crystal	space group	system	functional	remark	minimum optical phonon frequency ω_min at the Γ point (imaginary modes negative) [cm⁻¹]
Pb2CdS3	Immm	+1.5% biaxial strain in the (001) plane	HSE06	-	-72.81
ZrCuAg2	No. 139	-	r2SCAN	-	113.0
SnTe3	No. 123	-	vdW-DF3-opt1	doubtful	40.79
HfZr2WN4	Pmm2	-	SevenNet-0 (machine-learned potential)	-	78.34